{"compound": "Zr₂CN", "space_group": "P4/mmm, tetragonal", "system": "67% unlike-species pairs, P4/mmm ordering", "method": "LDA", "remark": "doubtful: it includes the strain energy of another functional's geometry", "energy difference ΔE with respect to the P4mm ordered configuration [meV/atom]": -13.74}